AgRh2La2 (P2/m), (001)-plane biaxial strain: -2.4% / PET-MAD-S 1.6 (machine-learned potential) / lowest q = 0 optical phonon frequency ν_opt (minus sign if imaginary) 57.06 cm⁻¹
ScNbS4 (P2/c) / r2SCAN / me* 1.02 m0